First-principles data

Compound & Symmetry & Case & Method & Remark & Result \\
\hline
clean amorphous InGaZnO₄ & - & O atom (in C5HF6O2; bonded to C, and to In of the surface) of reacted hexafluoroacetylacetone (enol) (split into C5HF6O2 (on In and Zn) and H (on O)), at a coverage of 0.86/nm² & PBEsol ΔSCF on r2SCAN+rVV10 geometries & not checked against measurements; one small patch, and a learned potential made the glass; other products may be lower & core-level O 1s binding-energy shift (relative to O bonded to C in gaseous Hhfac) -0.85 eV \\
TiBr₄ + H₂O₂ → Ti(OOH)Br₃ + HBr (gas-phase protonolysis) & - & - & r2SCAN-D4//ωB97X-D3(BJ) & the same calculation in ωB97M-V missed its lab check on transition metals' reaction enthalpies & enthalpy of reaction at 298 K -16.7 kJ/mol \\
4H-SiC & P63mc & Cr on Si's site, in its lowest form at each charge & r²SCAN & not checked against measurements & ΔV_rel (q = +1, EF = EV) 1.4 Å3; relaxation volume for q = +1, EF at the CBM 1.8 Å3; dE_f/dε_∥ ((001) biaxial strain, tension positive, charge state +1, EF = E_VBM) -73 meV/%; dE_f/dε for uniaxial stress ∥ [100] (ε > 0 in tension, q = +1, EF = E_VBM, min. over orientations) -29 meV/%; strain coefficient of the formation energy (tension positive) for uniaxial loading along [100] with free lateral relaxation, most positive over orientations, charge +1, Fermi level at EV -29 meV/% \\
Cl-passivated Si(100)-2×1 with each dimer atom bonded to one Cl & - & MoO2Cl2 adsorbed, 1.18 nm² supercell & HSE06-D3(BJ)//r2SCAN+rVV10 & not checked against measurements & molecular adsorption energy (negative if bound) -0.41 eV \\